Simulation summary

Within DFT-r2SCAN, one B atom captured by the Co monovacancy in CoSi$_2$ (cobalt disilicide) (No. 225) (B next to 8 Si) is found to have a vibrational energy ħω of B in the fixed host (lowest of three modes) of 50 meV, a vibrational energy ħω of B in the fixed host (middle of three modes) of 50 meV and a vibrational energy ħω of B in the fixed host (highest of three modes) of 50 meV.
B hopping between interstitial positions in Ti$_2$CN (No. 141) (at the highest saddle for diffusion within the (001) plane, B next to 1 N and 1 C) was studied in DFT-r2SCAN, where its vibrational energy ħω of B in the fixed host (lower of two modes across the path) equals 114 meV and its vibrational energy ħω of B in the fixed host (higher of two modes across the path) equals 143 meV.